Task: estimate the DFT-r2SCAN result for orthorhombic Ga3RhScSn2Y2 [Amm2, #38].
Answer: Y 4d electron count per atom (filled states) 2.1, mean energy of the filled yttrium 4d states measured from the Fermi level -2.68 eV, Sc 3d electron count per atom (filled states) 1.8, mean energy of the filled scandium 3d states measured from the Fermi level -2.11 eV, Rh 4d electron count per atom (filled states) 8.3 and mean energy of the filled rhodium 4d states measured from the Fermi level -3.01 eV

Q: What does r²SCAN+U give for trigonal AsCoO6Ru [P-31c, #163]?
A: The As 4p electron count per atom (filled states) is 1.1, the mean energy of the filled arsenic 4p states measured from the valence band edge is -6.36 eV, the O 2p electron count per atom (filled states) is 4.9 and the mean energy of the filled oxygen 2p states measured from the valence band edge is -3.67 eV.

Task: estimate the DFT-r2SCAN result for Pd2AgTl [P4/mmm].
Answer: Tl 6p electron count per atom (filled states) 1.9 and mean energy of the filled thallium 6p states measured from the Fermi level -3.68 eV

Q: What does r²SCAN+rVV10 give for orthorhombic Br7In2KSn2 [Imm2, #44]?
A: The K 3p electron count per atom (filled states) is 6.0, the mean energy of the filled potassium 3p states measured from the valence band edge is -13.99 eV, the In 5s electron count per atom (filled states) is 1.8, the mean energy of the filled indium 5s states measured from the valence band edge is -3.14 eV, the In 5p electron count per atom (filled states) is 0.9 and the Sn 5s electron count per atom (filled states) is 1.8.

Q: What does r²SCAN+rVV10 give for orthorhombic Cl4ORb2Se [Cmcm, #63]?
A: The Cl 3p electron count per atom (filled states) is 5.5 and the mean energy of the filled chlorine 3p states measured from the valence band edge is -1.12 eV.

Q: What does DFT-r2SCAN give for α-hexacelsian (Al2BaO8Si2)?
A: The Ba 5p electron count per atom (filled states) is 5.9, the mean energy of the filled barium 5p states measured from the valence band edge is -10.12 eV, the Al 3p electron count per atom (filled states) is 0.7, the mean energy of the filled aluminum 3p states measured from the valence band edge is -3.23 eV, the Si 3p electron count per atom (filled states) is 0.9 and the mean energy of the filled silicon 3p states measured from the valence band edge is -3.67 eV.

Q: What does DFT-r2SCAN give for rhombohedral In3S8TiZr3 [R-3m, #166]?
A: The In 5s electron count per atom (filled states) is 1.7, the mean energy of the filled indium 5s states measured from the Fermi level is -4.38 eV, the In 5p electron count per atom (filled states) is 1.0, the Zr 4d electron count per atom (filled states) is 2.8, the Ti 3d electron count per atom (filled states) is 2.7 and the mean energy of the filled titanium 3d states measured from the Fermi level is -2.86 eV.

Task: estimate the r²SCAN+U result for triclinic FeLiMo2O8 [P-1, #2].
Answer: Fe 3d electron count per atom (filled states) 5.6, mean energy of the filled iron 3d states measured from the valence band edge -5.53 eV, Mo 4d electron count per atom (filled states) 3.4, mean energy of the filled molybdenum 4d states measured from the valence band edge -3.78 eV, O 2p electron count per atom (filled states) 4.8 and mean energy of the filled oxygen 2p states measured from the valence band edge -2.26 eV

Q: What does r²SCAN+rVV10 give for trigonal S4Se2TaW2 [P3m1, #156]?
A: The S 3p electron count per atom (filled states) is 4.3 and the mean energy of the filled sulfur 3p states measured from the Fermi level is -4.28 eV.

Q: What does DFT-r2SCAN give for tetragonal AuRh2Sn2 [P4/mbm, #127]?
A: The Rh 4d electron count per atom (filled states) is 8.5, the mean energy of the filled rhodium 4d states measured from the Fermi level is -2.72 eV, the Au 5d electron count per atom (filled states) is 9.7, the mean energy of the filled gold 5d states measured from the Fermi level is -4.22 eV, the Sn 5s electron count per atom (filled states) is 1.3 and the mean energy of the filled tin 5s states measured from the Fermi level is -8.39 eV.

Q: What does r²SCAN+U give for rhombohedral CrNi2O6Sn [R3, #146]?
A: The Sn 5p electron count per atom (filled states) is 0.9, the mean energy of the filled tin 5p states measured from the Fermi level is -5.21 eV, the O 2p electron count per atom (filled states) is 5.0 and the mean energy of the filled oxygen 2p states measured from the Fermi level is -3.67 eV.

Task: estimate the DFT-r2SCAN result for SrHgAs2O7 [P-1].
Answer: Hg 5d electron count per atom (filled states) 9.9, mean energy of the filled mercury 5d states measured from the valence band edge -4.64 eV, As 4s electron count per atom (filled states) 0.5, mean energy of the filled arsenic 4s states measured from the valence band edge -8.73 eV, As 4p electron count per atom (filled states) 1.2 and mean energy of the filled arsenic 4p states measured from the valence band edge -4.87 eV

Task: estimate the r²SCAN+U result for monoclinic Ce5O12Ta2 [C2/m, #12].
Answer: O 2p electron count per atom (filled states) 4.8 and mean energy of the filled oxygen 2p states measured from the valence band edge -4.82 eV

Q: What does r²SCAN+U give for Li2Fe(SO4)2 [P21/c]?
A: The Fe 3d electron count per atom (filled states) is 6.2, the mean energy of the filled iron 3d states measured from the valence band edge is -3.27 eV, the S 3p electron count per atom (filled states) is 1.2, the mean energy of the filled sulfur 3p states measured from the valence band edge is -7.84 eV, the O 2p electron count per atom (filled states) is 5.0 and the mean energy of the filled oxygen 2p states measured from the valence band edge is -4.56 eV.

Task: estimate the r²SCAN+rVV10 result for monoclinic C12H12Br4N2O4 [C2/c, #15].
Answer: C 2p electron count per atom (filled states) 2.5, mean energy of the filled carbon 2p states measured from the valence band edge -5.51 eV, H 1s electron count per atom (filled states) 0.7, mean energy of the filled hydrogen 1s states measured from the valence band edge -5.42 eV, O 2p electron count per atom (filled states) 4.5 and mean energy of the filled oxygen 2p states measured from the valence band edge -3.81 eV

Q: What does r²SCAN+rVV10 give for triclinic C7H18Br2N4OPdS [P-1, #2]?
A: The Br 4p electron count per atom (filled states) is 5.6 and the mean energy of the filled bromine 4p states measured from the valence band edge is -1.33 eV.